Formula  Space group  Theory  Result
BiAlSe3  Ama2  r2SCAN+rVV10  modulus of the aluminum nuclear quadrupole coupling e²Qq/h 7.19 MHz; max. NQR freq. (Al) 2.09 MHz
Sr2Ag4InGa3  P-4m2  r2SCAN  modulus of the indium nuclear quadrupole coupling e²Qq/h 165 MHz; max. NQR freq. (In) 27.4 MHz
Nb2Rh9Zn  P4/mmm  r2SCAN  modulus of the zinc nuclear quadrupole coupling e²Qq/h 3.62 MHz; max. NQR freq. (Zn) 1.09 MHz
NH₄CuPO₄·H₂O  Pmn2₁  r2SCAN+U+rVV10  modulus of the copper nuclear quadrupole coupling e²Qq/h 147 MHz; max. NQR freq. (Cu) 73.5 MHz; Vzz(P) -0.68 ×10²¹ V/m²; asymmetry parameter of the electric field gradient at P 0.01
KLi₂LaI₆  R3  r2SCAN+rVV10  modulus of the lanthanum nuclear quadrupole coupling e²Qq/h 11.1 MHz; max. NQR freq. (La) 2.39 MHz
CuAlCl4  P-42c  r2SCAN  modulus of the aluminum nuclear quadrupole coupling e²Qq/h 0.442 MHz; max. NQR freq. (Al) 0.131 MHz; Vzz(Cl) 11.5 ×10²¹ V/m²; asymmetry parameter of the electric field gradient at Cl 0.78; modulus of the chlorine nuclear quadrupole coupling e²Qq/h 22.7 MHz; max. NQR freq. (Cl) 12.4 MHz
La₂AcO₄Br  P4/mmm  r2SCAN  modulus of the bromine nuclear quadrupole coupling e²Qq/h 44.3 MHz; max. NQR freq. (Br) 22.1 MHz
IrSI  Pmmn  r2SCAN+rVV10  modulus of the iodine nuclear quadrupole coupling e²Qq/h 957 MHz; max. NQR freq. (I) 287 MHz
ScNiIr₂B  P4/mmm  r2SCAN  modulus of the nickel nuclear quadrupole coupling e²Qq/h 15.8 MHz; max. NQR freq. (Ni) 7.89 MHz; Vzz(B) 0.40 ×10²¹ V/m²; asymmetry parameter of the electric field gradient at B 0.00; modulus of the boron nuclear quadrupole coupling e²Qq/h 0.394 MHz; max. NQR freq. (B) 0.197 MHz
CaLa₂Cu  P4/mmm  r2SCAN  modulus of the lanthanum nuclear quadrupole coupling e²Qq/h 31.4 MHz; max. NQR freq. (La) 6.73 MHz; Vzz(Cu) 0.71 ×10²¹ V/m²; asymmetry parameter of the electric field gradient at Cu 0.00; modulus of the copper nuclear quadrupole coupling e²Qq/h 3.79 MHz; max. NQR freq. (Cu) 1.89 MHz
MnGe₃I₈  R3̄m  r2SCAN+U+rVV10  modulus of the germanium nuclear quadrupole coupling e²Qq/h 1.54 MHz; max. NQR freq. (Ge) 0.254 MHz
RbPaAs₂O₆  R3̄  r2SCAN  modulus of the oxygen nuclear quadrupole coupling e²Qq/h 5.65 MHz; max. NQR freq. (O) 1.69 MHz
SrScPt  P4/nmm  r2SCAN  modulus of the scandium nuclear quadrupole coupling e²Qq/h 11.1 MHz; max. NQR freq. (Sc) 2.39 MHz
LiAcMgSe₃  P2₁/m  r2SCAN  modulus of the magnesium nuclear quadrupole coupling e²Qq/h 2.91 MHz; max. NQR freq. (Mg) 0.835 MHz; Vzz(Ac) 14.1 ×10²¹ V/m²; asymmetry parameter of the electric field gradient at Ac 0.72
natrolite (Na₂Al₂Si₃O₁₀·2H₂O)  -  r2SCAN  modulus of the aluminum nuclear quadrupole coupling e²Qq/h 1.45 MHz; max. NQR freq. (Al) 0.424 MHz
Zr₄RuN₂  Cmcm  r2SCAN  modulus of the nitrogen nuclear quadrupole coupling e²Qq/h 0.196 MHz; max. NQR freq. (N) 0.167 MHz
NH4CdCl3-type strontium hafnium selenide  -  r2SCAN+rVV10  modulus of the hafnium nuclear quadrupole coupling e²Qq/h 385 MHz; max. NQR freq. (Hf) 82.1 MHz
Cs3SrMn2F9  P-3m1  r2SCAN+U  modulus of the manganese nuclear quadrupole coupling e²Qq/h 1.70 MHz; max. NQR freq. (Mn) 0.510 MHz
BaGa  R3̄m  r2SCAN+rVV10  modulus of the gallium nuclear quadrupole coupling e²Qq/h 2.98 MHz; max. NQR freq. (Ga) 1.49 MHz
VNi₆Cu  P6̄m2  r2SCAN  modulus of the copper nuclear quadrupole coupling e²Qq/h 3.76 MHz; max. NQR freq. (Cu) 1.89 MHz
Zr₂TaB₆  P6/mmm  r2SCAN  modulus of the tantalum nuclear quadrupole coupling e²Qq/h 1043 MHz; max. NQR freq. (Ta) 224 MHz; Vzz(B) -0.23 ×10²¹ V/m²; asymmetry parameter of the electric field gradient at B 0.35; modulus of the boron nuclear quadrupole coupling e²Qq/h 0.222 MHz; max. NQR freq. (B) 0.113 MHz
BaLaSe₂  P6₃/mmc  r2SCAN+rVV10  modulus of the lanthanum nuclear quadrupole coupling e²Qq/h 6.47 MHz; max. NQR freq. (La) 1.39 MHz; Vzz(Se) -0.43 ×10²¹ V/m²; asymmetry parameter of the electric field gradient at Se 0.00
NbNi₂Pd  Pmmn  r2SCAN  modulus of the nickel nuclear quadrupole coupling e²Qq/h 5.93 MHz; max. NQR freq. (Ni) 2.97 MHz; Vzz(Pd) 11.0 ×10²¹ V/m²; asymmetry parameter of the electric field gradient at Pd 0.20; modulus of the palladium nuclear quadrupole coupling e²Qq/h 175 MHz; max. NQR freq. (Pd) 52.2 MHz
Rb₂NiBr₄Cl₂  I4/mmm  r2SCAN+U+rVV10  modulus of the nickel nuclear quadrupole coupling e²Qq/h 1.94 MHz; max. NQR freq. (Ni) 0.972 MHz; Vzz(Br) 38.9 ×10²¹ V/m²; asymmetry parameter of the electric field gradient at Br 0.48; modulus of the bromine nuclear quadrupole coupling e²Qq/h 290 MHz; max. NQR freq. (Br) 151 MHz
Sr₂PdGa  R3m  r2SCAN+rVV10  modulus of the gallium nuclear quadrupole coupling e²Qq/h 32.7 MHz; max. NQR freq. (Ga) 16.3 MHz
Ti₃PdAl₂C  Fd3̄m  r2SCAN  modulus of the palladium nuclear quadrupole coupling e²Qq/h 45.4 MHz; max. NQR freq. (Pd) 13.6 MHz; Vzz(Al) -0.09 ×10²¹ V/m²; asymmetry parameter of the electric field gradient at Al 0.00; modulus of the aluminum nuclear quadrupole coupling e²Qq/h 0.331 MHz; max. NQR freq. (Al) 0.099 MHz
BiCuMo₂O₈  P1  r2SCAN  modulus of the copper nuclear quadrupole coupling e²Qq/h 35.5 MHz; max. NQR freq. (Cu) 18.3 MHz
CaMnInBr₅  C2/c  r2SCAN+U+rVV10  modulus of the manganese nuclear quadrupole coupling e²Qq/h 14.2 MHz; max. NQR freq. (Mn) 4.14 MHz; Vzz(In) 6.46 ×10²¹ V/m²; asymmetry parameter of the electric field gradient at In 0.23; modulus of the indium nuclear quadrupole coupling e²Qq/h 121 MHz; max. NQR freq. (In) 20.0 MHz
Sc₃Zr₃In  P6₃/m  r2SCAN  modulus of the zirconium nuclear quadrupole coupling e²Qq/h 14.5 MHz; max. NQR freq. (Zr) 4.34 MHz; Vzz(In) 1.88 ×10²¹ V/m²; asymmetry parameter of the electric field gradient at In 0.07; modulus of the indium nuclear quadrupole coupling e²Qq/h 35.1 MHz; max. NQR freq. (In) 5.85 MHz
CaScF₅  C2/c  r2SCAN  modulus of the scandium nuclear quadrupole coupling e²Qq/h 23.3 MHz; max. NQR freq. (Sc) 4.73 MHz
CoSc₂TiO₆  R3  r2SCAN+U  modulus of the titanium nuclear quadrupole coupling e²Qq/h 10.7 MHz; max. NQR freq. (Ti) 2.28 MHz
Zr3NiIrCuAl3  P-6  r2SCAN  modulus of the nickel nuclear quadrupole coupling e²Qq/h 11.0 MHz; max. NQR freq. (Ni) 5.49 MHz; Vzz(Cu) 1.43 ×10²¹ V/m²; asymmetry parameter of the electric field gradient at Cu 0.00; modulus of the copper nuclear quadrupole coupling e²Qq/h 7.63 MHz; max. NQR freq. (Cu) 3.81 MHz